DFT results

transition-state theory on r2SCAN+rVV10 (no better than guessing on published processes) gives the initial uptake of RuO4 after the inhibitor (dimethylamino)dimethyl(octyl)silane (100 Pa; a layer with a one-molecule gap in each cell wherever it stays, which leaves SiOCH with none) on bare Cu(111) vs. methylated a-SiO2 as a SiOCH model (2.8 nm⁻² Si-CH3, 1.4 nm⁻² OH) (10 Pa precursor partial pressure) (remark: this method missed its lab check on sticking probabilities; first steps on ideal surfaces, not a film's selectivity; one patch of a glass that a learned potential made; the slab may have a lower form; this approach missed its lab check on selectivity; uptake on Cu(111) may be too high; uptake on SiOCH may be too low) a log10(R_Cu(111)/R_SiOCH) for uptake at 150 °C of 13.2, a log10(R_Cu(111)/R_SiOCH) for uptake at 250 °C of 11.5 and a log10(R_Cu(111)/R_SiOCH) for uptake at 350 °C of 10.2.